[ωB97M-V without VV10//ωB97X-D3(BJ)] gaseous Ga(CF3), name: (trifluoromethyl)gallium: permanent dipole moment (PDM) = 3.08 D
[ωB97M-V//ωB97X-D3(BJ)] electron-impact dissociative attachment of Rh(O)H2 gas forming Rh(O)H and H⁻ (remark: not checked against measurements): 0 K thermochemical limit for the reaction = 1.69 eV
[HSE06] α-quartz SiO2 (space group P3221), Al on Si's site next to F on O's site, charge +1, spin 1/2, about C1 symmetry, nucleus: Si with 4 O at 1.60 to 1.63 Å, 3.65 Å from the atom with the most spin (remark: HSE06, which gave the structure, may spread the hole too far; the isotropic part lacks core polarization): eigenvalue of A(²⁹Si) closest to zero = 12.7 MHz, middle principal silicon-29 HFC value by magnitude = 13.9 MHz, largest-magnitude principal component of A(²⁹Si) = 14.2 MHz
[r2SCAN+rVV10//rev-vdW-DF2] dissociation of CHNH* into CNH* and H* on the Si-terminated TiSi(210) surface (lattice parameters b < c < a) (remark: not checked against measurements): Δ_rE for separately adsorbed species = 0.47 eV
[RPBE ΔSCF on r2SCAN+rVV10 geometries] bare NiSi(010), in the setting Pnma, whose b is the shortest axis, C atom (in C10H10Ru; bonded to H and 2 C, and to Si of the surface) of reacted RuCp2 (rearranged), coverage 0.89 per nm² (remark: not checked against measurements; the thin slab distorts; the surface is metastable, as it has a lower form; other products may be lower): chemical shift of the carbon 1s binding energy relative to C with one H, 2 C and one Ru as neighbours in ruthenocene vapour, with the surface's pre-adsorption work function added = -1.01 eV
[r2SCAN with half a core hole] low-density non-crystalline InGaZnO4 (mass density 4.75 g/cm³), O atom (neighbours Ga at 1.84 Å (which has 4 O), Zn at 1.89 Å (3 O), In at 2.09 Å (4 O); 2.82 Å from the defect) at an O vacancy (charge +2; the missing O was bonded to 1 In, 1 Ga and 1 Zn; nearest metals In at 2.3 Å, Zn at 2.4 Å, Ga at 2.7 Å, Zn at 2.9 Å and Zn at 3.5 Å), spectral broadening 1 eV, measured ZnO peak used as the energy calibration standard (remark: such values missed their lab check; a learned potential made the glass; includes a lasting rearrangement of the glass): leading-edge position of the O K-edge XAS at σ_abs = 0.25 Mb = 532.08 eV, center of mass of the O K-edge XAS spectrum between 528 and 548 eV = 538.93 eV, O K-edge XAS peak position (1st of 5 peaks) = 533.6 eV, energy of the 2nd of 5 peaks in the O K-edge XANES = 535.6 eV, position of the 3rd of 5 oxygen K-edge X-ray absorption peaks = 537.2 eV, photon energy of the 4th of 5 absorption maxima at the oxygen K edge = 540.9 eV
[r2SCAN] Mo3Si (space group Pm-3n), hydrogen in an interstitial position (H_i), at 1 bar H2, assuming no compound formation (remark: not checked against measurements): log₁₀ solubility of H (H/host atomic ratio) at 100 °C = -18.6, log₁₀ solubility of H (H/host atomic ratio) at 400 °C = -11.8, log₁₀ solubility of H (H/host atomic ratio) at 800 °C = -8.5
[HSE06 ΔSCF on r2SCAN geometries] a-InZnO (In:Zn = 1:2), Zn atom (with a share of the trapped electrons; neighbours O at 1.99, 2.06 and 2.18 Å; nearest metal Zn at 2.65 Å; 3.79 Å from the defect) at interstitial H (charge -1; as a hydroxyl; nearest metals Zn at 2.4 Å, In at 2.4 Å, In at 2.8 Å, Zn at 3.0 Å and In at 3.0 Å) (remark: not checked against measurements; a learned potential made the glass; it may ionize in a larger cell; metals trap two of the electrons, and in HSE06 such forms are almost never as stable as charge +1; without the cell's charged background, about 0.2 eV higher per unit of positive charge): Zn 2p binding energy relative to the average for zinc in the defect-free film = 0.48 eV
[harmonic transition-state theory on optB88-vdW//rev-vdW-DF2] reaction Zn(C2H5)(dmap)* → Zn(dmap)* + C2H5* on Cu(111), dmap: 1-dimethylamino-2-propoxide (remark: the same calculation in rev-vdW-DF2 missed its lab check on barriers): lg(k_fwd/s⁻¹) at 200 °C = 7.4, lg(k_fwd/s⁻¹) at 300 °C = 8.2, lg(k_fwd/s⁻¹) at 400 °C = 8.7, base-10 logarithm of the per-site reverse rate constant in s⁻¹ at 300 °C and unit coverages = 9.2, log10 of the reaction probability per gas-surface collision at 300 °C = 0.0
[ωB97X-D3(BJ)] gaseous InHBr2⁻, doublet, anion of: dibromohydridoindium: harmonic normal-mode frequency no. 1 of 6 counted from the lowest = 59 cm⁻¹, harmonic normal-mode frequency no. 2 of 6 counted from the lowest = 198 cm⁻¹, harmonic normal-mode frequency no. 3 of 6 counted from the lowest = 202 cm⁻¹, harmonic normal-mode frequency no. 4 of 6 counted from the lowest = 431 cm⁻¹, harmonic normal-mode frequency no. 5 of 6 counted from the lowest = 447 cm⁻¹, harmonic normal-mode frequency no. 6 of 6 counted from the lowest = 1587 cm⁻¹
[HISS] O vacancy near the amorphous SiO2/amorphous InGaZnO4 interface (model 2), 0.4 Å into the amorphous SiO2 from interface 1, total charge +1, reaction: H in the O vacancy → the vacancy + H on a nearby anion (remark: one path at one site in one model; an end point may not be fully relaxed; may include a change elsewhere in the stack; more than one step, with one saddle converged; not checked against measurements): forward reaction barrier = 2.71 eV
[HSE06] wurtzite GaN, tungsten in an interstitial position (W_i) (remark: a lower state may be missing; a further charge may be stable; this method missed its lab check): maximum stable charge state, q_max = 5 e, lowest stable defect charge state = 0.00 e